[r²SCAN+rVV10] Mg₂Ni₃Si Laves phase: bulk modulus = 143 GPa
[r2SCAN meta-GGA] Ag₃AsSe₄ (space group P-43m): bulk modulus = 50 GPa